hexagonal Y3PtGa3Si2 (space group #189) by r²SCAN → absorptive part of the interband relative permittivity at 3 eV 20, absorptive part of the interband relative permittivity at 5 eV 9.6
tetragonal CuAu5Si (space group #123) by r²SCAN → absorptive part of the interband relative permittivity at 3 eV 8.2, absorptive part of the interband relative permittivity at 5 eV 4.7
tetragonal ordered SrIn1.5Ga2.5 (space group #115) by r²SCAN → absorptive part of the interband relative permittivity at 3 eV 22, absorptive part of the interband relative permittivity at 5 eV 4.0
orthorhombic Sc6RuIn5 (space group #65) by r²SCAN → absorptive part of the interband relative permittivity at 3 eV 16, absorptive part of the interband relative permittivity at 5 eV 8.9